Calculated properties

CoNiSi₂ (No. 4), +2.4% biaxial strain in the (010) plane by r2SCAN meta-GGA (remark: doubtful: the average over energy may be far from the value at the Fermi level itself, and can even change the other way) → density of states N(E) averaged over approximately E_F ± 0.2 eV 0.389 states/eV per atom
TiSiGe (No. 43), +3% uniaxial strain along [100] by r2SCAN meta-GGA → density of states N(E) averaged over approximately E_F ± 0.2 eV 0.326 states/eV per atom, uniaxial tensile stress (negative in compression) 6.859 GPa
Zn₂InSb₂ (No. 139) by DFT-LDA → density of states N(E) averaged over approximately E_F ± 0.2 eV 0.328 states/eV per atom
RuPd₄Zn₅ (No. 123) by r2SCAN meta-GGA (remark: doubtful) → density of states N(E) averaged over approximately E_F ± 0.2 eV 0.474 states/eV per atom